| Compound | Space group | System | Theory | Remark | Result |
|---|---|---|---|---|---|
| monoclinic CuHgO₂(010) slab | C2/m | 4.5 Å thick layer | HSE12 | doubtful: this k-mesh is coarse for a metal | VBM depth below vacuum 6.1 eV |
| monoclinic Sr₃In₄Al₂ | C2/m | - | r²SCAN | - | minimum nearest-neighbour distance 2.762 Å |
| cubic Ti₄Co₃IrAs₄ | P-43m | - | GGA-PBEsol | doubtful | hole effective mass (harmonic mean over directions) 0.651 mₑ |
| tetragonal MgCd₄S₃Te₂(100) slab | I-4m2 | 6.5 Å thick layer | HSE | - | average nearest-neighbour interatomic distance 2.577 Å; film thickness (nucleus to nucleus) 5.070 Å; minimum nearest-neighbour distance 2.488 Å |
| CdGeN2 | - | (010) film, about 14 Å thick (on the ordered crystal's own axes), with Mg for the outermost Cd | GGA-PBEsol | - | calculated smallest direct gap 1.092 eV |
| trigonal Hf₃TiSe₄Te₄ | P3m1 | P at the Se position (site 3 of 4), on 1 of 12 sublattice sites | r²SCAN+D3(BJ) | - | substitutional energy 1.5 eV |
| tetragonal NbIr₈ | I4/mmm | - | r²SCAN | - | density of electronic states g(E) within roughly 0.4 eV on either side of the Fermi level 0.873 states/eV per atom |
| tetragonal Y₁₂In₃Al | P4/mmm | neutral In-on-Y antisite defect (site 5 of 5), 32 atoms/cell | r²SCAN | - | avg. 1NN radial relaxation around the defect (+ outward, − inward) -0.012 Å; maximum host-atom displacement 0.596 Å |
| La2RuPt3P4 | P-4m2 | - | OFR2 | - | density of electronic states g(E) within roughly 0.4 eV on either side of the Fermi level 0.478 states/eV per atom |
| rhombohedral HfZr₂NbN₄ | R-3m | - | r²SCAN+SOC | - | density of electronic states g(E) within roughly 0.4 eV on either side of the Fermi level 0.341 states/eV per atom |
| awaruite (Ni₃Fe) | - | Cu at the Ni position, on 1 of 24 sublattice sites | r²SCAN | - | substitutional energy 0.5 eV |
| monoclinic In₄Al₃AsSb₆ | Cm | neutral As interstitial, 42 atoms/cell | DFT-LDA | doubtful | net spin magnetic moment per cell 0.084 μB; highest spin magnetic moment among all atomic sites 0.016 μB |